DFT results

Q: What does rev-vdW-DF2 give for MoI<sub>4</sub>* on Al-precovered Mo(110), 14.3 Al nm⁻² (slab cell with a surface area of 1.12 nm²)?
A: The shortest bond from adsorbate Mo to surface Al is 2.61 Å, the shortest bond from adsorbate I to surface Al is 2.93 Å and the longest Mo-I bond length within the adsorbate is 2.85 Å.